First-principles data

HISS + one-dimensional multiphonon theory with HSE06 coupling run on monoclinic ZrO2, Tc-for-Zr substitution (TcZr), net spin 2 μB at charge -3 and 1 μB at charge -4, in a metastable form at charge -3 (remark: one charge is never the lowest (negative U); the carrier changes its orbital on the way; one vibration describes it poorly; from an extrapolated curve; the repulsion is overstated; such values missed their lab check badly, and real capture can be far faster) finished: direct multiphonon-emission cross section for conduction-band electron capture at room temperature, q = -3 = 1.4e-24 cm²
r2SCAN + one-dimensional multiphonon theory with HSE06 coupling run on ordered Hf0.5Zr0.5O2 (Pc, #7), Rh-for-Hf substitution (RhHf), net spin 1 μB at charge 0 and 0 μB at charge -1 (remark: the host also self-traps holes; from an extrapolated curve; other routes probably dominate; depends on where the coupling is taken; such values missed their lab check badly, and real capture can be far faster) finished: direct NMP hole capture cross section, 300 K, charge state -1 = 9.2e-16 cm²